Relaxed structures from a DFT study of Te on Sb's site at the Al core of the 30° Shockley partial in AlSb (F-43m)

They can include metastable forms and reference structures, such as a clean host or a free molecule. Learned potentials proposed many of the starting structures, and made any amorphous part.

The defect in the dipole's cell (Al288Sb287Te, charge +1), relaxed in r2SCAN:
576
Lattice="23.3494 -21.4254 1.0394 22.1577 21.4254 -0.9375 0 0 17.4789" pbc="T T T"
Sb 13.611 10.249 -0.4
Al 16.154 11.127 -0.264
Al 31.292 11.139 -0.33
Sb 18.729 6.684 -0.212
Sb 26.307 6.669 -0.179
Al 21.259 7.562 -0.177
Al 28.82 7.555 -0.238
Sb 21.23 10.237 -0.192
Sb 28.788 10.226 -0.242
Al 23.755 11.121 -0.186
Sb 16.186 13.813 -0.236
Al 18.729 14.689 -0.157
Al 26.275 14.687 -0.18
Al 18.799 4.012 -0.14
Al 26.38 3.998 -0.119
Sb 23.756 13.797 -0.147
Sb 18.801 17.367 -0.063
Sb 26.3 17.363 -0.097
Al 23.998 0.435 0.039
Al 16.573 0.457 0.047
Al 21.34 18.281 -0.037
Sb 14.118 -0.489 0.135
Al 14.142 -3.17 0.299
Al 29.267 -3.117 0.253
Sb 31.913 -7.556 0.422
Sb 34.448 -3.9 0.417
Al 11.685 -6.869 0.5
Al 34.447 -6.62 0.525
Sb 11.712 -4.239 0.508
Sb 9.136 -7.632 0.642
Al 6.645 -3.151 0.772
Al 37.022 -3.162 0.894
Sb 6.698 -0.458 0.932
Al 4.251 0.487 1.045
Sb 44.908 -0.463 1.168
Al 42.42 0.463 1.233
Sb 4.611 3.143 1.32
Te 37.219 -0.402 1.38
Al 7.18 4.012 1.394
Sb 7.239 6.692 1.495
Al 37.577 4.094 1.616
Sb 37.621 6.75 1.655
Al 9.791 7.547 1.702
Sb 12.44 3.073 1.825
Sb 35.075 3.265 1.799
Al 32.581 7.621 1.804
Sb 32.567 10.28 1.831
Al 12.344 11.167 1.761
Sb 14.911 6.682 1.867
Sb 30.091 6.68 1.938
Sb 17.429 10.247 1.934
Sb 10.437 -0.671 1.996
Al 14.968 4.005 1.952
Al 30.151 4.006 2.004
Sb 22.524 6.672 2.016
Al 17.447 7.568 1.959
Al 25.045 7.556 2.006
Sb 25.012 10.229 1.995
Al 19.964 11.126 1.991
Al 27.53 11.114 1.951
Sb 19.981 13.804 2.032
Sb 27.521 13.785 1.987
Al 22.509 14.696 2.048
Sb 32.744 -0.462 2.107
Sb 20.074 3.115 2.068
Sb 27.649 3.108 2.069
Al 22.596 3.999 2.081
Sb 22.563 17.372 2.142
Al 25.088 18.281 2.116
Sb 25.301 -0.459 2.219
Al 20.237 0.447 2.244
Al 27.809 0.437 2.18
Sb 17.73 -0.45 2.292
Al 12.822 0.447 2.253
Sb 20.408 -18.288 2.396
Al 22.932 -17.384 2.358
Sb 22.995 -14.711 2.441
Al 22.991 -6.687 2.449
Sb 22.928 -4.015 2.375
Al 17.877 -3.122 2.404
Al 25.449 -3.129 2.381
Al 17.977 -13.801 2.505
Al 25.524 -13.821 2.452
Sb 17.978 -11.133 2.533
Sb 25.548 -11.144 2.483
Al 28.081 -10.26 2.531
Al 20.495 -10.246 2.484
Sb 20.471 -7.574 2.466
Sb 28.073 -7.581 2.501
Al 15.421 -6.706 2.55
Sb 15.377 -4.032 2.499
Sb 30.562 -4.011 2.481
Al 30.605 -6.69 2.583
Al 10.4 -3.285 2.619
Al 33.087 -3.085 2.551
Sb 33.166 -11.179 2.69
Al 12.934 -10.288 2.675
Sb 12.921 -7.626 2.71
Sb 35.714 -7.556 2.743
Al 34.985 0.775 2.707
Al 7.874 -6.757 2.841
Sb 7.886 -4.093 2.905
Al 38.261 -6.705 2.973
Al 8.163 0.457 3.001
Sb 38.328 -4.01 3.079
Al 40.899 -3.15 3.165
Sb 3.083 -0.462 3.238
Al 0.594 0.461 3.303
Sb 41.151 -0.476 3.384
Al 38.695 0.454 3.593
Sb 8.502 3.083 3.563
Sb 38.802 3.136 3.757
Al 11.079 3.91 3.943
Sb 11.075 6.615 3.916
Al 36.365 7.613 3.863
Al 33.862 4.181 4.008
Sb 33.828 6.818 3.993
Al 13.609 7.552 4.028
Sb 13.611 10.249 3.971
Al 31.307 11.139 4.036
Al 28.829 7.568 4.128
Sb 28.796 10.239 4.126
Al 16.149 11.139 4.105
Sb 16.171 13.828 4.136
Sb 16.255 3.113 4.177
Sb 31.423 3.107 4.175
Al 18.79 4.001 4.234
Al 26.382 3.999 4.248
Sb 18.722 6.677 4.159
Sb 26.316 6.672 4.188
Al 21.253 7.559 4.194
Sb 21.23 10.236 4.178
Al 23.756 11.124 4.184
Sb 23.767 13.802 4.221
Al 18.715 14.697 4.216
Al 26.289 14.695 4.189
Al 31.52 0.413 4.327
Sb 23.872 3.108 4.274
Sb 18.773 17.376 4.319
Sb 26.343 17.375 4.27
Al 21.312 18.281 4.337
Sb 21.535 -0.454 4.416
Sb 29.022 -0.461 4.407
Al 16.407 0.449 4.444
Al 24.038 0.439 4.395
Sb 24.168 -18.288 4.539
Al 19.162 -17.387 4.6
Al 26.706 -17.383 4.553
Sb 26.782 -14.708 4.641
Al 21.737 -13.818 4.635
Sb 24.259 -7.579 4.643
Sb 19.15 -4.018 4.585
Sb 26.73 -4.023 4.589
Al 21.66 -3.124 4.552
Al 29.253 -3.123 4.633
Sb 13.878 -0.47 4.562
Sb 19.216 -14.712 4.675
Al 29.322 -13.824 4.71
Sb 21.751 -11.142 4.666
Sb 29.359 -11.141 4.729
Al 16.721 -10.253 4.73
Al 24.277 -10.254 4.664
Sb 16.698 -7.585 4.719
Al 19.21 -6.69 4.653
Al 26.787 -6.697 4.672
Al 14.099 -3.14 4.673
Sb 14.214 -11.158 4.827
Sb 31.914 -7.56 4.793
Sb 34.478 -3.915 4.791
Al 31.899 -10.256 4.85
Al 11.626 -6.696 4.877
Al 34.447 -6.624 4.895
Sb 11.591 -3.999 4.892
Sb 9.13 -7.619 5.011
Al 6.711 -3.157 5.137
Sb 6.976 -0.474 5.242
Al 37.054 -3.114 5.271
Al 35.111 0.724 5.308
Al 4.448 0.455 5.376
Sb 44.815 -0.461 5.556
Al 42.321 0.457 5.642
Sb 37.422 -0.484 5.731
Sb 4.64 3.127 5.68
Al 7.197 4.002 5.744
Sb 7.249 6.685 5.853
Al 37.6 4.097 5.976
Sb 37.63 6.754 6.028
Sb 35.111 3.252 6.143
Al 9.796 7.546 6.064
Al 12.342 11.169 6.131
Sb 12.399 3.047 6.218
Sb 14.898 6.664 6.242
Al 32.576 7.628 6.207
Sb 32.565 10.285 6.213
Al 14.945 3.98 6.33
Al 30.143 4.01 6.342
Sb 30.086 6.684 6.306
Al 17.437 7.56 6.327
Sb 17.424 10.241 6.299
Al 27.529 11.109 6.322
Sb 20.08 3.115 6.434
Sb 27.642 3.108 6.438
Al 22.601 3.999 6.449
Sb 22.527 6.672 6.384
Al 25.047 7.555 6.372
Sb 25.011 10.227 6.364
Al 19.961 11.123 6.358
Sb 19.981 13.801 6.394
Sb 27.516 13.779 6.362
Al 22.51 14.696 6.412
Sb 32.945 -0.401 6.478
Sb 22.568 17.373 6.498
Al 25.093 18.286 6.47
Sb 17.76 -0.456 6.593
Sb 25.272 -0.462 6.609
Al 20.259 0.447 6.575
Al 27.77 0.436 6.58
Al 22.913 -17.385 6.733
Sb 20.386 -18.292 6.774
Sb 22.988 -14.71 6.813
Al 25.516 -13.813 6.824
Sb 20.469 -7.573 6.842
Al 22.989 -6.688 6.823
Sb 15.38 -4.038 6.84
Sb 22.924 -4.016 6.752
Sb 30.586 -3.991 6.847
Al 17.88 -3.127 6.758
Al 25.444 -3.131 6.755
Al 12.666 0.428 6.805
Al 17.982 -13.796 6.876
Sb 17.98 -11.128 6.908
Sb 25.548 -11.137 6.852
Al 28.082 -10.252 6.903
Al 20.497 -10.244 6.857
Sb 28.081 -7.572 6.871
Al 15.426 -6.711 6.905
Al 33.116 -3.05 6.9
Al 12.934 -10.291 7.011
Sb 12.925 -7.631 7.005
Al 30.615 -6.675 6.951
Sb 33.166 -11.182 7.058
Sb 35.71 -7.557 7.117
Al 7.868 -6.768 7.22
Al 10.374 -3.281 7.194
Sb 7.864 -4.108 7.312
Al 38.256 -6.702 7.362
Sb 38.307 -4.018 7.473
Sb 3.121 -0.454 7.527
Al 40.868 -3.135 7.553
Al 0.623 0.461 7.615
Al 8.003 0.485 7.557
Sb 10.37 -0.664 7.81
Sb 41.06 -0.458 7.822
Al 38.564 0.483 7.981
Sb 8.463 3.113 7.954
Sb 38.789 3.154 8.144
Al 36.36 7.622 8.233
Al 11.056 3.925 8.325
Sb 11.065 6.625 8.29
Sb 13.611 10.248 8.34
Al 33.856 4.066 8.36
Sb 33.851 6.734 8.356
Al 13.604 7.553 8.399
Al 31.293 11.138 8.409
Sb 16.276 3.114 8.544
Sb 31.385 3.137 8.536
Sb 18.728 6.686 8.526
Al 28.822 7.555 8.501
Sb 21.229 10.238 8.547
Sb 28.789 10.226 8.497
Al 16.153 11.129 8.476
Sb 16.183 13.812 8.504
Al 31.596 0.476 8.623
Sb 23.869 3.105 8.646
Al 18.799 4.013 8.599
Al 26.381 3.997 8.62
Sb 26.308 6.669 8.559
Al 21.258 7.563 8.562
Al 23.754 11.122 8.553
Sb 23.755 13.798 8.591
Al 18.723 14.695 8.581
Al 26.273 14.688 8.559
Sb 26.299 17.363 8.642
Sb 29.094 -0.452 8.745
Sb 18.793 17.373 8.675
Al 21.332 18.283 8.701
Sb 21.488 -0.452 8.797
Al 23.999 0.434 8.777
Al 16.573 0.457 8.786
Sb 24.175 -18.289 8.898
Al 26.714 -17.387 8.908
Al 21.646 -3.123 8.923
Sb 14.118 -0.489 8.875
Al 19.149 -17.385 8.98
Sb 19.215 -14.71 9.048
Sb 26.785 -14.711 9.001
Al 21.735 -13.816 9.008
Sb 21.755 -11.141 9.037
Al 24.28 -10.252 9.036
Sb 24.265 -7.577 9.013
Al 19.196 -6.687 9.025
Al 26.793 -6.691 9.04
Sb 19.133 -4.013 8.957
Sb 26.739 -4.016 8.956
Al 14.142 -3.17 9.039
Al 29.265 -3.118 8.995
Al 29.328 -13.836 9.072
Sb 29.36 -11.15 9.097
Al 16.708 -10.251 9.101
Sb 16.681 -7.58 9.093
Sb 14.191 -11.135 9.198
Al 31.898 -10.259 9.218
Sb 31.91 -7.563 9.163
Al 11.685 -6.869 9.239
Sb 11.713 -4.239 9.247
Sb 34.463 -3.913 9.16
Al 34.44 -6.618 9.265
Sb 9.136 -7.633 9.38
Al 6.644 -3.151 9.511
Al 37.021 -3.067 9.651
Sb 6.696 -0.458 9.67
Al 4.248 0.486 9.782
Sb 44.898 -0.462 9.905
Al 42.403 0.452 9.974
Sb 37.193 -0.407 10.114
Sb 4.609 3.142 10.059
Al 7.178 4.011 10.134
Sb 7.238 6.691 10.235
Al 37.575 4.086 10.361
Sb 37.621 6.745 10.398
Al 9.79 7.546 10.441
Al 32.582 7.623 10.545
Al 12.342 11.168 10.5
Sb 12.44 3.073 10.565
Sb 35.07 3.261 10.552
Sb 14.91 6.682 10.607
Sb 32.567 10.282 10.57
Sb 10.436 -0.671 10.735
Al 14.968 4.005 10.691
Al 30.151 4.007 10.744
Sb 30.091 6.681 10.678
Al 17.447 7.568 10.698
Al 25.045 7.556 10.745
Sb 17.429 10.247 10.674
Sb 25.012 10.229 10.734
Al 19.963 11.127 10.73
Al 27.53 11.113 10.69
Sb 27.521 13.785 10.725
Sb 20.074 3.115 10.806
Sb 27.648 3.108 10.808
Al 22.596 3.999 10.819
Sb 22.524 6.672 10.755
Sb 19.98 13.805 10.768
Al 22.508 14.696 10.787
Sb 32.738 -0.452 10.86
Al 27.806 0.436 10.919
Sb 22.562 17.373 10.878
Al 25.086 18.281 10.855
Sb 25.299 -0.459 10.958
Sb 17.731 -0.45 11.031
Al 12.821 0.447 10.992
Al 20.238 0.447 10.982
Sb 20.402 -18.295 11.137
Al 22.924 -17.387 11.098
Sb 22.928 -4.015 11.115
Al 17.878 -3.122 11.143
Al 25.448 -3.129 11.12
Sb 22.993 -14.713 11.181
Al 17.973 -13.8 11.246
Al 25.522 -13.822 11.192
Sb 25.547 -11.146 11.222
Al 20.495 -10.246 11.224
Sb 20.471 -7.574 11.205
Sb 28.071 -7.583 11.24
Al 22.991 -6.687 11.189
Sb 15.377 -4.031 11.238
Sb 30.561 -4.012 11.221
Sb 17.978 -11.132 11.273
Al 28.079 -10.261 11.27
Al 15.421 -6.706 11.29
Al 30.602 -6.69 11.321
Al 33.083 -3.076 11.27
Sb 33.165 -11.181 11.429
Al 12.935 -10.288 11.416
Al 10.4 -3.285 11.358
Al 35.05 0.722 11.355
Sb 12.922 -7.626 11.45
Sb 35.715 -7.558 11.48
Al 7.874 -6.758 11.58
Sb 7.886 -4.094 11.644
Al 38.263 -6.705 11.717
Al 8.162 0.457 11.739
Sb 38.327 -4.024 11.806
Al 40.89 -3.145 11.906
Sb 3.081 -0.461 11.976
Al 0.591 0.46 12.038
Sb 41.149 -0.475 12.138
Al 38.657 0.407 12.249
Sb 8.502 3.082 12.302
Sb 38.803 3.104 12.493
Al 36.365 7.611 12.602
Al 11.079 3.91 12.683
Al 33.86 4.186 12.742
Sb 11.075 6.615 12.656
Sb 33.826 6.822 12.736
Sb 13.611 10.249 12.711
Al 13.609 7.552 12.768
Al 16.151 11.134 12.848
Al 31.307 11.139 12.776
Sb 16.255 3.113 12.917
Sb 31.421 3.11 12.914
Sb 18.723 6.676 12.898
Sb 26.316 6.672 12.927
Al 21.254 7.559 12.933
Al 28.829 7.569 12.867
Sb 21.23 10.235 12.916
Sb 28.796 10.24 12.865
Al 23.756 11.124 12.923
Sb 16.175 13.821 12.876
Al 26.289 14.695 12.927
Sb 23.872 3.108 13.013
Al 18.79 4.001 12.973
Al 26.381 3.999 12.986
Sb 23.767 13.802 12.959
Al 18.718 14.693 12.956
Sb 26.343 17.375 13.008
Sb 29.013 -0.461 13.149
Al 24.038 0.439 13.135
Al 31.508 0.416 13.062
Sb 18.78 17.371 13.05
Al 21.316 18.28 13.077
Sb 21.535 -0.453 13.156
Al 16.407 0.449 13.184
Sb 24.166 -18.288 13.277
Al 19.147 -17.393 13.336
Al 26.704 -17.384 13.292
Sb 19.15 -4.018 13.324
Sb 26.728 -4.024 13.329
Al 21.66 -3.124 13.291
Sb 13.879 -0.47 13.302
Sb 19.215 -14.716 13.413
Sb 26.782 -14.708 13.38
Al 21.734 -13.819 13.374
Al 29.322 -13.824 13.449
Sb 21.751 -11.143 13.406
Al 24.276 -10.255 13.403
Sb 24.258 -7.58 13.383
Al 19.21 -6.69 13.392
Al 26.786 -6.697 13.411
Al 14.099 -3.14 13.413
Al 29.251 -3.122 13.369
Sb 29.359 -11.141 13.469
Al 16.72 -10.253 13.47
Sb 16.698 -7.585 13.459
Sb 31.914 -7.559 13.53
Sb 34.478 -3.91 13.517
Sb 14.215 -11.16 13.568
Al 31.899 -10.254 13.588
Al 11.626 -6.696 13.617
Al 34.447 -6.618 13.627
Sb 11.591 -3.999 13.631
Sb 9.13 -7.619 13.75
Al 6.711 -3.157 13.875
Al 37.057 -3.108 13.986
Sb 6.976 -0.474 13.981
Al 35.097 0.729 13.971
Al 4.448 0.455 14.114
Sb 44.826 -0.463 14.301
Al 42.335 0.456 14.365
Sb 4.641 3.128 14.418
Sb 37.405 -0.477 14.458
Al 7.198 4.003 14.483
Sb 7.25 6.686 14.592
Al 37.599 4.084 14.691
Sb 37.631 6.743 14.767
Al 9.796 7.548 14.804
Sb 35.111 3.241 14.87
Al 32.575 7.631 14.947
Al 12.344 11.171 14.87
Sb 12.399 3.047 14.957
Sb 14.898 6.664 14.981
Sb 30.085 6.686 15.047
Sb 17.426 10.238 15.04
Sb 32.564 10.287 14.955
Al 14.945 3.979 15.07
Al 30.14 4.012 15.078
Sb 22.527 6.671 15.123
Al 17.438 7.557 15.068
Al 25.047 7.555 15.111
Sb 25.011 10.227 15.103
Al 19.963 11.12 15.098
Al 27.529 11.109 15.061
Sb 19.985 13.798 15.133
Sb 27.516 13.779 15.101
Sb 32.95 -0.387 15.206
Sb 20.081 3.115 15.174
Sb 27.64 3.109 15.178
Al 22.601 3.999 15.188
Al 22.513 14.694 15.152
Sb 22.572 17.372 15.237
Al 25.096 18.286 15.21
Sb 17.76 -0.456 15.332
Al 20.259 0.446 15.315
Al 27.767 0.437 15.321
Sb 25.269 -0.462 15.351
Sb 20.387 -18.294 15.508
Al 22.914 -17.386 15.472
Sb 22.924 -4.017 15.492
Al 17.88 -3.127 15.497
Al 25.443 -3.131 15.494
Al 12.666 0.428 15.544
Sb 22.988 -14.711 15.552
Al 17.98 -13.799 15.611
Al 25.517 -13.813 15.563
Sb 17.979 -11.131 15.647
Sb 25.548 -11.137 15.592
Al 28.082 -10.252 15.642
Al 20.496 -10.246 15.596
Sb 20.469 -7.574 15.582
Sb 28.082 -7.571 15.61
Al 15.426 -6.711 15.644
Al 22.988 -6.689 15.562
Sb 15.38 -4.038 15.579
Sb 30.586 -3.99 15.584
Al 33.11 -3.034 15.613
Al 12.934 -10.291 15.75
Sb 12.924 -7.631 15.744
Al 30.616 -6.673 15.687
Sb 33.168 -11.18 15.797
Sb 35.711 -7.553 15.851
Al 10.374 -3.281 15.933
Al 7.868 -6.768 15.959
Al 38.259 -6.709 16.1
Sb 7.864 -4.108 16.051
Sb 38.322 -4.014 16.187
Al 40.888 -3.148 16.289
Sb 3.128 -0.454 16.269
Al 8.003 0.485 16.296
Al 0.632 0.462 16.355
Sb 10.37 -0.663 16.549
Sb 41.092 -0.472 16.564
Al 38.619 0.489 16.63
Sb 8.464 3.114 16.693
Sb 38.783 3.15 16.881
Sb 11.066 6.626 17.029
Al 36.36 7.62 16.964
Al 11.056 3.926 17.065
Al 33.854 4.061 17.077
Sb 33.852 6.73 17.095
Al 13.605 7.553 17.138
Al 31.597 0.479 17.345
Sb 16.276 3.114 17.283
Sb 31.383 3.138 17.273
Sb 23.868 3.106 17.387
Sb 21.488 -0.453 17.538
Sb 29.096 -0.451 17.485
Sb 24.179 -18.288 17.636
Al 26.717 -17.386 17.647
Al 19.154 -17.392 17.715
Sb 26.787 -14.71 17.74
Al 21.734 -13.82 17.746
Sb 19.132 -4.014 17.696
Sb 26.74 -4.015 17.696
Al 21.646 -3.123 17.662
Sb 19.212 -14.715 17.785
Al 29.33 -13.833 17.811
Sb 21.755 -11.144 17.776
Sb 29.362 -11.147 17.836
Al 16.708 -10.253 17.839
Al 24.279 -10.253 17.775
Sb 16.681 -7.581 17.832
Sb 24.265 -7.577 17.752
Al 19.195 -6.688 17.764
Al 26.793 -6.691 17.779
Sb 14.191 -11.137 17.936
Al 31.901 -10.256 17.957
